Simulation summary

Q: What does r2SCAN+rVV10 give for Ce-doped rutile TiO2 (4 Ce replacing Ti in 8 formula units) (space group P1, single quasi-random configuration, relaxed stress-free cell) (remark: not checked against measurements; the rutile cell is partly reconstructed)?
A: The mean titanium–ligand distance is 1.904 Å, the shortest bond distance involving titanium is 1.735 Å, the ECoN(Ti) is 4.8, the maximum titanium offset with respect to its site in the ideal structure is 0.50 Å, the mean cerium–ligand distance is 2.273 Å and the shortest bond distance involving cerium is 2.117 Å.

Task: estimate the PBEsol ΔSCF on r2SCAN+rVV10 geometries result for an F atom (bonded to Ru of the surface; one of 2 alike) of reacted SF6 (split into F3S (with no bond to the surface) and 3 × F (on Ru)) on (2×2)-O/Ru(0001) (0.25 ML, hcp hollow) (adsorbed at a surface density of 0.99 × 10¹⁴ per cm²) (remark: its lab check passed, but had no case like this; other products may be lower).
Answer: F 1s core-electron binding energy (CEBE) from EF on a scale anchored to one measured line 683.11 eV

Q: What does ωB97X-D3(BJ) give for the reactant complex of the gas-phase reaction Ru(C2H5)Cp(CO) + SiH3OH → RuH(OSiH3)(C2H5)Cp(CO) (singlet; second reactant: a molecular model of a lone silanol, in its smallest model; surface modeled: silica)?
A: The H-O internuclear distance for the bond broken in going from reactants to products is 0.97 Å, the MBO(H–O) for the bond broken during the reaction is 0.88, the Ru–H distance (bond formed in the reaction) is 2.54 Å, the bond order (Mayer) of the Ru–H bond formed on going from reactants to products is 0.03, the Ru–O distance (bond formed in the reaction) is 3.50 Å and the bond order (Mayer) of the Ru–O bond formed on going from reactants to products is 0.00.

Q: What does RPBE//rev-vdW-DF2 give for I atom transfer from adsorbed SiClI2 to the Si-terminated Mo3Si(110) surface, leaving SiClI* (remark: not checked against measurements)?
A: The surface reaction energy ΔE, each adsorbate in its own cell is 0.02 eV.

Q: What does PBE0-D3(BJ)/SMD//B3LYP-D4 give for Si-O bond breaking by F⁻ (aqueous, SiO_xN_y cluster model Si(OSiH3)2(NH2)-OSiH3) (microsolvated by 3 extra waters, 1 mol/L etchant, associative route) (remark: this method missed its lab check)?
A: The Gibbs free energy of association of the separated reactants into the reactant complex at 25 °C is 40.4 kJ/mol, the G(adduct intermediate) − G(separated reactants) at 25 °C is 33.3 kJ/mol, the relative free energy of TS2 at 25 °C (Si-O cleavage, separated reactants taken as zero) is 75.9 kJ/mol and the Gibbs free energy of the product complex relative to the separated reactants at 25 °C is 10.3 kJ/mol.

Q: What does PBE0-D3(BJ) give for gaseous [GaH2(SMe)]2?
A: The Ga-H bond length (central atom to ligand) is 1.549 Å, the Ga-S bond length (central atom to ligand) is 2.380 Å, the IAO partial charge of the central Ga atom is 0.33 e, the Bader partial charge on the Ga centre is 1.21 e and the M–M distance, where M is the central atom is 3.223 Å.

Task: estimate the PBE0-D3(BJ)/SMD//B3LYP-D4 result for Si-O bond breaking by HF2⁻(aq) in SiO2 modeled as a SiF3-OSiF3 cluster (microsolvated by 3 extra waters, 1 mol/L etchant, associative route) (remark: this method missed its lab check; no saddle was found, so a constrained structure stands in for it).
Answer: Gibbs energy of activation for TS1 measured from the separated reactants (Si-O formation and H transfer, 25 °C) 60.9 kJ/mol

Q: What does DFT-r2SCAN give for an O atom (bonded to 1 In and 2 Ga at 1.89 to 2.07 Å) in amorphous In-Ga-Zn-O (In:Ga:Zn = 2:2:1) (pristine structure from quench run 5) (remark: such values missed their lab check; a learned potential made the glass)?
A: The C_Q (e²qQ/h) of ¹⁷O is 3.50 MHz and the quadrupolar asymmetry is 0.60.

Q: What does harmonic transition-state theory on RPBE//rev-vdW-DF2 give for PH2* → PH* + H* on Co/Si-terminated CoSi(100)?
A: The base-10 logarithm of the forward reaction rate constant in s⁻¹ at 200 °C is 10.5, the base-10 logarithm of the forward reaction rate constant in s⁻¹ at 300 °C is 11.0, the base-10 logarithm of the forward reaction rate constant in s⁻¹ at 400 °C is 11.3 and the base-10 logarithm of the per-site reverse rate constant in s⁻¹ at 300 °C and unit coverages is 10.3.

Q: What does DFT-r2SCAN give for a freestanding 0.74 nm thick membrane with (111) surface orientation, made of NiAl in Pm-3m (9 atomic layers thick, Al-terminated top and bottom, top side covered with 7.1 ordered F adatoms per nm²)?
A: The relaxed interlayer spacing d_1,2 (layers numbered from the top) is 1.064 Å, the relaxed interlayer spacing d_2,3 (layers numbered from the top) is 0.478 Å and the relaxed interlayer spacing d_3,4 (layers numbered from the top) is 0.966 Å.

Task: estimate the HSE06 (partly with r2SCAN force constants) + T-matrix and Boltzmann transport result for B on Mg's site in MgO in Fm-3m (neutral, 1 unpaired electron, B relaxed off the site, 1e20 defects/cm³) (remark: the same calculation in r2SCAN missed its lab check; leaves out scattering by the defect's spin or reorientation).
Answer: average phonon-defect scattering rate at 2 THz 0.65 ns⁻¹, average phonon-defect scattering rate at 3 THz 3.4 ns⁻¹, average phonon-defect scattering rate at 4 THz 12 ns⁻¹, average phonon-defect scattering rate at 6 THz 130 ns⁻¹, average phonon-defect scattering rate at 8 THz 150 ns⁻¹ and average phonon-defect scattering rate at 12 THz 190 ns⁻¹

Q: What does r2SCAN-D4//ωB97X-D3(BJ) give for electron-impact cracking of SnCl2(CO) gas to SnCl2⁺ + CO + 2e⁻ (remark: not checked against measurements)?
A: The 0 K thermochemical threshold energy is 10.02 eV.

Q: What does HISS give for amorphous indium gallium zinc oxide (In:Ga:Zn = 1:4:1 in atomic ratio) with interstitial hydrogen (number of atoms: 174, sample index: 1, Fermi level: CBM, reference: ½H2) (remark: a learned potential made the glass; not checked against measurements; includes a lasting rearrangement of the glass)?
A: The ΔEf of OH adjacent to two trapped electrons at its lowest-energy site (q = -1) is -0.23 eV.

Q: What does ωB97M-V/SMD//B3LYP-D4 give for the aqueous cleavage of the Si-Si bond of Si(OH)2-Si on an edge of a ten-atom cage cut from silicon and capped with H, as on a (100) face (a cluster model of silicon) by OH⁻ (3 further explicit waters, etchant at 1 mol/L, associative path) (remark: this method missed its lab check)?
A: The gas-phase electronic contribution to ΔG‡ at 25 °C is 31.0 kJ/mol, the continuum solvation contribution to ΔG‡ at 25 °C is 21.5 kJ/mol, the ZPE contribution to ΔG‡ at 25 °C is 1.2 kJ/mol, the thermal enthalpy contribution to the Gibbs free energy of activation at 25 °C is -5.4 kJ/mol and the entropic component of the activation free energy (−TΔS, 25 °C) is 12.8 kJ/mol.

Task: estimate the transition-state theory on optB88-vdW//r2SCAN+rVV10 result for the reaction Ru(chd)(CO)3 → Ru(chd)(CO)2* + CO* (Ru(chd)(CO)3 = tricarbonyl(1,3-cyclohexadiene)ruthenium) at a full inhibitor layer of pyridine (bound by pyridine → C5H4N* + ½ H2; 4.5 per nm²) on clean TiN (100) facet (1.78 nm² surface unit cell, gas-phase pressure of 10 Pa) (remark: not checked against measurements; a higher saddle may lie on the way; from a constrained structure, not a true saddle; its electronic state is in doubt; with estimated vibrations).
Answer: Arrhenius activation energy of the reaction from the adsorbed state at 250 °C 2.08 eV, log k (base 10, k in s⁻¹) for the surface reaction from the adsorbed state at 250 °C -8.7 and log10 of the forward rate per site in s⁻¹ at 250 °C, ignoring the reverse reaction -17.3

Q: What does HSE06 on r2SCAN geometries give for an O atom (bonded to 2 In and 2 Zn; 2.74 Å from the defect) at an O vacancy holding one H (charge -1; as H on metal; the missing O was bonded to 3 In; nearest metals In at 1.9 Å, In at 2.2 Å, In at 2.4 Å, In at 2.5 Å and Ga at 3.6 Å) in amorphous In-Ga-Zn-O (In:Ga:Zn = 5:1:6) (remark: such values missed their lab check; a learned potential made the glass; it may ionize in a larger cell; metals trap two of the electrons, and in HSE06 such forms are almost never as stable as charge +1; includes a lasting rearrangement of the glass)?
A: The C_Q (e²qQ/h) of ¹⁷O is 1.22 MHz.

Q: What does DD-PBE0 give for interstitial fluorine in amorphous InGaZnO4 quenched at 3 K/ps (site of a threefold-coordinated fluoride anion at charge -1, F bound to Ga at 1.93 Å and Zn at 2.12 and 2.23 Å, EF at the bottom of the conduction band, with respect to ½F2) (remark: a learned potential made the glass; not checked against measurements; one site in one model)?
A: The formation energy in charge state -1 is -3.26 eV.

Task: estimate the r2SCAN molecular dynamics result for the recoil ejection of GeH from the surface of Si0.5Ge0.5(100)-(2×1), with one H on each dimer atom (kick along the outward normal to the group GeH as a whole, which has 1 Ge-Ge and 2 Ge-Si bonds to the surface and whose Ge lies 1.46 Å below the highest atom, 1.22 nm² cell at 0 K, one trajectory after a recoil of 9.53 eV).
Answer: normal kinetic energy of GeH at 10.32 fs 8.67 eV, normal kinetic energy of GeH at 21.69 fs 6.73 eV, normal kinetic energy of GeH at 35.46 fs 4.57 eV, normal kinetic energy of GeH at 50.18 fs 3.43 eV, normal kinetic energy of GeH at 68.05 fs 2.56 eV and normal kinetic energy of GeH at 88.24 fs 1.92 eV

Q: What does PBEsol on r2SCAN geometries give for Au replacing Pt at the peak of the γ-surface path for a 1/6[11-2] displacement on (111) in Pt in Fm-3m (remark: not checked against measurements)?
A: The E_seg at the site nearest the fault plane, negative for binding is -0.065 eV.

Task: estimate the ωB97M-V//ωB97X-D3(BJ) result for gaseous MoCp2Me (name: bis(cyclopentadienyl)(methyl)molybdenum).
Answer: spin multiplicity of the ground state 2

Q: What does optB88-vdW//rev-vdW-DF2 give for the reaction cyclo[CCCHCHCH]* → CCHCHCHC* on Al/Rh-terminated RhAl(110) (remark: not checked against measurements)?
A: The surface reaction energy ΔE, each adsorbate in its own cell is 0.29 eV.

Q: What does HSE06 (relaxed in HSE06) give for an O2 molecule at an interstitial site in amorphous InGaZnO with an In:Ga:Zn ratio of 4:1:1 (mean of sites neighboring voids, εF at the CBM, chemical potential set by O2 gas) (remark: a learned potential made the glass; not checked against measurements, and a related check on crystals missed; without dispersion)?
A: The formation energy in charge state 0 is 1.08 eV, the formation energy in charge state -1 is 0.49 eV and the formation energy in charge state -2 is 0.11 eV.

Q: What does RPBE//rev-vdW-DF2 give for CHC(C)O on Mo(111) (remark: the same calculation in rev-vdW-DF2 missed its lab check)?
A: The formation energy referenced to gas-phase CH4, H2O and H2 is 3.66 eV.

Task: estimate the r2SCAN+rVV10 result for 5-atom Ag cluster on a free-standing MoS2 monolayer with 1/16 of the top-layer S atoms removed (energetically best arrangement flat on the substrate) (remark: the flat form isn't level).
Answer: shortest Ag-Ag internuclear distance in the cluster 2.68 Å, shortest adsorbate–S(surface) distance 2.65 Å, cluster net charge from Bader analysis 0.72 e, sum of the Hirshfeld spin moments of the cluster atoms 0.7 μB and energy to detach the cluster from the support with its shape held frozen (positive if bound) 3.76 eV

Q: What does rev-vdW-DF2 on r2SCAN+rVV10 geometries give for the reaction Si-O + H2O → Si-OH + H-O of one molecule with one Si-O bond in amorphous SiO2 (densified) (site selected for a low-lying product state, Si–O distance 1.64 Å, first shell of 4 O for the attacked Si and 2 Si for the leaving O, Si–O–Si = 123°) (remark: barely checked against measurements; the glass is a bond-switching model; probably about 0.2 eV too low, to judge by coupled cluster on molecules)?
A: The ETS (vs. free gas + empty glass) is 0.94 eV and the reaction barrier measured from the molecule's most stable state beside the bond is 0.88 eV.

Q: What does optB88-vdW//r2SCAN+rVV10 give for the reaction Hf(NMe2)4 → Hf(NMe2)3* + NMe2* (Hf(NMe2)4 = tetrakis(dimethylamido)hafnium) at a full inhibitor layer of aniline (bound by aniline + OH* → C6H6N* + H2O; 4.2 per nm²), less one molecule per cell, on Cu2O(100) with 5.6 bridging OH per nm² (a model of copper's native oxide) (1.43 nm² cell) (remark: not checked against measurements; the top may be a constrained point on the way into the layer)?
A: The apparent barrier (transition state vs. separated reactants) is 1.10 eV.

Q: What does ωB97M-V//ωB97X-D3(BJ) give for the fragmentation of gaseous YS⁺ to Y⁺ and neutral S (remark: not checked against measurements; a ground state's spin is unsure; spin-contaminated)?
A: The dissociation energy D_0 is 5.05 eV.

Task: estimate the DFT-HSE06 result for a vacant O site near the interface of amorphous Al2O3 on bixbyite-phase In2O3(001) (0.0 Å into the bixbyite In2O3 from interface 1, at a site bonded to 1 Al + 2 In) (remark: one site in one model; one charge is only metastable; not converged with the cell's size; this method missed its lab check).
Answer: ε(+2/+1) relative to the valence band maximum of bixbyite In2O3 2.65 eV, transition level below conduction band of bixbyite In2O3 (+2/+1) -0.05 eV, +2/+1 trap level above the valence band edge of amorphous Al2O3 2.82 eV and depth of the (+2/+1) defect level below the conduction band edge of amorphous Al2O3 2.61 eV

Task: estimate the DD-PBE0 on HSE06 geometries result for the point defect F_O in monoclinic ZrO2 (charge 0, spin 1/2, on the O site with 3 Zr at a mean 2.09 Å, about C1 symmetry, nucleus: Zr with 7 O at 2.08 to 2.27 Å, 3.25 Å from the atom with the most spin) (remark: not checked against measurements).
Answer: ⁹¹Zr quadrupole coupling constant CQ -15.4 MHz

Task: estimate the r2SCAN-D4//ωB97X-D3(BJ) result for the gas-phase dissociative electron attachment e⁻ + MoO(NMe2)2 → Mo(NMe2)2 + O⁻ (remark: not checked against measurements).
Answer: 0 K thermochemical threshold energy 5.30 eV

Q: What does DFT-HSE06 give for Ga-Y co-doped wurtzite AlN with 8.33% Ga and 8.33% Y on the cation sites (fully relaxed, single Al40Ga4Y4N48 SQS) (remark: this method missed its lab check)?
A: The calculated electronic band gap (counting any defect levels) is 4.70 eV.

Task: estimate the RPBE//rev-vdW-DF2 result for the reaction Rh(CH2CHCH)* → Rh* + CH2CHCH* on Si-terminated MnP-type RhSi(011) (axes b < a < c) (remark: this method puts whole depositions too far uphill).
Answer: surface reaction energy ΔE, each adsorbate in its own cell 0.17 eV